Calculated properties

With r2SCAN meta-GGA, we obtain for an In atom (bonded to 6 O at 2.04 to 2.59 Å) in low-density a-InGaZnO4 (ρ = 5.53 g/cm³) (quenched sample no. 4, free of defects) (remark: such values missed their lab check, which had only other elements; a learned potential made the glass) a ¹¹⁵In nuclear quadrupole coupling constant (C_Q) of -395 MHz and an EFG asymmetry parameter η of 0.25.
Calculations on the reaction O2* → 2 O* on Mo/Si-terminated tetragonal MoSi2(110) with harmonic transition-state theory on rev-vdW-DF2 (remark: this method missed its lab check on barriers; it probably has a faster way to split; the saddle is mainly another motion than the bond's breaking) yield a log10 k_fwd (s⁻¹) at 200 °C of 11.7, a log10 k_fwd (s⁻¹) at 300 °C of 11.9, a log10 k_fwd (s⁻¹) at 400 °C of 12.0, a log10 kb (s⁻¹ per site, unit coverages) at 300 °C of -23.9 and a base-10 logarithm of the reactive sticking coefficient at 300 °C of 0.0.
Calculations on V_O near the a-Al2O3/bixbyite-In2O3(001) interface (7.3 Å into the bixbyite In2O3 from interface 1, at a site bonded to 4 In) with HSE06 hybrid DFT (remark: one site in one model; this method missed its lab check) yield an a_iso (115In, atom with the most spin, q = +1) of 1181.0 MHz.
With PBEsol ΔSCF on r2SCAN geometries, we obtain for a vacancy of Ge in diamond-cubic Ge (Fd-3m) (at the measured lattice, charge -4, atom: Ge with 4 Ge at 2.50 to 3.09 Å, 2.0 Å from the defect) (remark: such values missed their lab check; one k-point can split like atoms by about 0.3 eV; less sure, as charge may have moved towards the hole) a Ge 2p binding energy shift with respect to the pristine bulk of -1.24 eV.
With r2SCAN+rVV10 with PBEsol's Born charges and ε∞, we obtain for a rutile cell of 12 TiO2 formula units with 4 Ti replaced with Al and 2 O atoms removed (one quasi-random cell, stress-free, space group Pm, the ideal rutile cell's axes a ≤ b, single domain at 0 K and fixed strain) (remark: this method missed its lab check; undoped rutile TiO2 comes out much too soft) a Tr(ε_static)/3 of 36.8, a static dielectric tensor component εaa of 38.3, a total (electronic + ionic) dielectric constant along b of 38.3 and an εc(0) of 34.0.
Calculations on an ordered monolayer of the phosphonic acid C4H11O3P (R-PO(OH)2 → RPO3H* + ½ H2, R = butyl) on bare Co(0001) (3.17 molecules per nm², 1 per cell) with r2SCAN+rVV10 on rev-vdW-DF2 geometries (remark: this kind of calculation missed its lab check; such changes were mostly too negative) yield a work function change upon coating of -2.00 eV.
Calculations on H2O(a) → OH(a) + H(a) on the Mo(110) surface with a preadsorbed oxygen density of 8.0 atoms/nm² (simulation cell of 1.12 nm² in the surface plane) with RPBE//rev-vdW-DF2 (remark: not checked against measurements) yield a ΔEr (each adsorbed species calculated separately) of -0.60 eV.
With CCSD(T)//ωB97X-D3(BJ), we obtain for the gas-phase DEA channel ZrCl2(OH) + e⁻ → ZrCl2 + OH⁻ (remark: not checked against measurements) a thermodynamic threshold (T = 0 K) of 4.00 eV.
With LAK ΔSCF on r2SCAN geometries, we obtain for an In atom (with a share of the trapped electrons; neighbours O at 2.06, 2.14, 2.20 and 2.28 Å; nearest metal In at 2.74 Å; 3.97 Å from the defect) at interstitial H (charge -1; as a hydroxyl; nearest metals In at 2.6 Å, Ga at 2.7 Å, In at 2.8 Å, In at 2.9 Å and In at 2.9 Å) in amorphous multicomponent oxide with In, Ga and Zn cations in a mole ratio of 2:2:1 (remark: not checked against measurements; a learned potential made the glass; the structure isn't a minimum in HSE06; metals trap two of the electrons, and in HSE06 such forms are almost never as stable as charge +1; includes a lasting rearrangement of the glass; without the cell's charged background, about 0.2 eV higher per unit of positive charge) a XPS chemical shift ΔEb of the In 3d level relative to its mean in the defect-free film of -0.32 eV.
Calculations on a Nb dopant on an Al site (Nb(Al)) in AlRu (Pm-3m) with r2SCAN meta-GGA yield a relaxation volume in a 216-site supercell of 5.5 Å3, a separation between the defect atom and its nearest Ru neighbour of 2.62 Å and a Bader charge on the Nb point-defect atom of 1.37 e.
Calculations on the etch step SF6(g) → F (on 3 Mo) + SF5 (near the surface, with no covalent bond to it), where the SF5 is held as an anion (SF6 breaking its S-F bond) on monolayer MoS2, with one top S in 16 missing (periodic slab with a lateral area of 1.40 nm²) with r2SCAN+rVV10 (remark: charges from the smooth valence density) yield a transition-state Bader charge summed over all atoms of the incoming gas of -0.52 e and a total QTAIM charge of the gas-derived atoms with the reaction products adsorbed of -1.52 e.
With HSE06 (relaxed in HSE06) + transition-state theory with r2SCAN prefactors, we obtain for oxygen vacancy in amorphous Ga–Zn–O (Ga:Zn = 1:5) (number of atoms: 150, sample index: 2) (remark: a learned potential made the glass; not checked against measurements) a log10 of the effective defect diffusivity in cm²/s at 100 °C, Fermi level at the conduction band minimum, including trapping at charge 0 of -28.6, a log10 of the effective defect diffusivity in cm²/s at 200 °C, Fermi level at the conduction band minimum, including trapping at charge 0 of -22.8, a log10 of the effective defect diffusivity in cm²/s at 300 °C, Fermi level at the conduction band minimum, including trapping at charge 0 of -18.9 and a log10 of the effective defect diffusivity in cm²/s at 400 °C, Fermi level at the conduction band minimum, including trapping at charge 0 of -16.3.